Computed values

aniline adsorbed on TiN(111), with a full layer of F in the places of the next N, coverage 1.08 per nm², intact by vdW-DF2 (remark: not checked against measurements; an idealized termination) => adsorption energy (negative if bound) -0.50 eV
Al(CH3)2Cl2* on Al-terminated Ni2Al3(10-11) by rev-vdW-DF2 => shortest bond from adsorbate Cl to surface Al 2.41 Å, longest Al-C bond length within the adsorbate 1.96 Å, Al-Cl bond length within the adsorbate 2.33 Å
OH-terminated amorphous SiO2 (4.1 OH nm⁻²), reaction O-H* + O-Al(acac)2* → (O)2Al(acac)* + Hacac (later ligand exchange; following O-H* + Al(acac)3 → O-Al(acac)2* + Hacac; the grafted Al is bonded to one O of the surface), simulation box cross-sectional area: 1.45 nm2 by RPBE//r2SCAN+rVV10 (remark: not checked against measurements; one patch of a glass that a learned potential made) => reaction energy (to the separated products, at the best site found) 0.35 eV
a single H adatom on Ag(110) by r2SCAN+rVV10 (remark: this method missed its lab check on barriers) => hopping diffusion barrier in the easiest direction 0.134 eV
amorphous In-Ga-O with In:Ga = 3:1, O atom (bonded to 3 In; 2.44 Å from the defect) at interstitial H (charge +1; as a hydroxyl; nearest metals Ga at 2.4 Å, In at 2.6 Å, In at 2.7 Å, In at 3.4 Å and In at 3.6 Å) by r2SCAN meta-GGA (remark: not checked against measurements; a learned potential made the glass; without the cell's charged background, about 0.2 eV higher per unit of positive charge; with the core hole its sign may differ) => initial-state O 1s binding-energy shift (relative to its element's mean in the defect-free film) -0.16 eV, initial-state O 1s binding-energy shift (relative to the same atom without the defect) 0.28 eV
tetragonal Nb4N3 in I4/mmm, no. 139, diffusion of interstitial F, F on the N site with that N atom displaced, fastest direction (nearly isotropic), 1 bar F2, dilute limit, no compound formation by PBEsol + harmonic transition-state theory on rescaled r2SCAN geometries and vibrations (remark: not checked against measurements; the lowest interstitial has a host atom off its site, which may take a high barrier to reach; beyond the dilute limit, so only a formal value) => log10 of the permeability in atoms/(m s) (100 °C) -12.3, log10 of the permeability in atoms/(m s) (400 °C) 1.4, log10 of the permeability in atoms/(m s) (800 °C) 7.8
gas-phase ligand exchange MgCp2 + AlCl3 → MgCpCl + AlCpCl2 by collision-limit rate theory on ωB97M-V//ωB97X-D3(BJ) (remark: not checked against measurements; no saddle was found, and the real rate may be far lower; the pair may be trapped as a complex) => log10 of an upper bound on the rate constant in cm³ molecule⁻¹ s⁻¹ (100 °C, high-pressure limit) -9.7, log10 of an upper bound on the rate constant in cm³ molecule⁻¹ s⁻¹ (200 °C, high-pressure limit) -9.6, log10 of an upper bound on the rate constant in cm³ molecule⁻¹ s⁻¹ (300 °C, high-pressure limit) -9.6, log10 of an upper bound on the rate constant in cm³ molecule⁻¹ s⁻¹ (400 °C, high-pressure limit) -9.5
O vacancy with Mg in place of Hf beside it near the interface of amorphous HfO2 on amorphous SiO2, at a depth of 1.2 Å in amorphous HfO2 from interface 1 by TASK (remark: one site in one model; shallow levels aren't counted; a nearby site is lower; a lower state of another sort isn't counted) => stable charge with the Fermi level at the VBM of amorphous HfO2 0.00 e, stable charge with the Fermi level at the CBM of amorphous HfO2 -2 e
product-side complex on the gas-phase ligand-exchange pathway from Mo(CH3)Cl4 + Al(CH3)3 to Mo(CH3)2Cl3 + Al(CH3)2Cl, doublet state by ωB97X-D3(BJ) => Al-Cl distance (bond that the reaction forms) 2.26 Å, Al-Cl Mayer bond order (bond that the reaction forms) 0.66
reaction Ru(acac)3(g) + 3 Al(C2H5)3(g) → RuAl(s) + 2 Al(C2H5)2(acac)(g) + 3/4 CHCCCH(g) + 5 C2H4(g) + 2 CO(g) + 21/4 H2(g), acac: acetylacetonate by optB88-vdW//rev-vdW-DF2 (remark: this method missed its lab check, putting depositions too far uphill) => electronic reaction energy 4.75 eV, reaction free energy with each gas at 1 bar (200 °C) -3.77 eV, reaction free energy with each gas at 1 bar (300 °C) -5.24 eV, reaction free energy with each gas at 1 bar (400 °C) -6.71 eV
conversion of surface-bound cyclo[CH2CH2CHCHCH2CHCHCH] to cyclo[CCH2CH2CHCHCHCH2CH] by O adatoms, with OH* as co-product, on Ir(100) by optB88-vdW//rev-vdW-DF2 (remark: the same calculation in rev-vdW-DF2 missed its lab check) => activation barrier from the separately adsorbed reactants 0.71 eV
pristine bixbyite-type Y2O3(111), surface O atom (bonded to 3 Y, and to Mo of the adsorbate; 0.4 Å above the adsorbate-free surface's top heavy atom) beside reacted MoF6 (split into F5Mo (on O and Y) and F (on Y)), adsorbed at an areal density of 0.52/nm² by HSE06 ΔSCF on r2SCAN+rVV10 geometries (remark: its lab check passed, but had no case like this; other products may be lower; less sure, as electrons probably drifted into a level that the hole pulls down) => core-level O 1s binding energy (from the vacuum level of the adsorbate-free surface, calibrated to one measured line) 536.76 eV, core-level O 1s binding-energy shift (relative to the substrate's own line) 3.01 eV